Computed values

According to LAK on r²SCAN geometries, an O atom (bonded to 3 Ga; 3.93 Å from the defect) at an O vacancy (charge +2; the missing O was bonded to 1 Ga and 2 Zn; nearest metals Zn at 2.2 Å, Ga at 2.3 Å, Zn at 2.5 Å, Zn at 3.1 Å and Ga at 3.7 Å) in amorphous InGaZnO4 of low density (5.53 g/cm³) (remark: such values missed their lab check; a learned potential made the glass) has a ¹⁷O quadrupolar coupling constant C_Q of 4.38 MHz.